Q: What does a model fitted to full electron-phonon transport (PBEsol, on bands fitted to HSE06's, with spin-orbit coupling) give for Ge4Te5Zn (P3m1, trigonal) (carriers: electrons)?
A: The maximum power factor S²σ with electrons as carriers is 32 μW/(cm K²).

Task: estimate the a model fitted to full electron-phonon transport (PBEsol, on bands fitted to HSE06's, with spin-orbit coupling) result for 1T-PtS2 (carriers: electrons).
Answer: maximum power factor S²σ with electrons as carriers 52 μW/(cm K²)

Task: estimate the a model fitted to full electron-phonon transport (PBEsol, on bands fitted to HSE06's, with spin-orbit coupling) result for P4Th3 (I-43d, cubic) (carriers: electrons).
Answer: maximum power factor S²σ with electrons as carriers 22 μW/(cm K²)

Task: estimate the a model fitted to full electron-phonon transport (PBEsol, on bands fitted to HSE06's) result for BaMg2Sb2 (P-3m1, trigonal) (carriers: electrons).
Answer: maximum power factor S²σ with electrons as carriers 19 μW/(cm K²)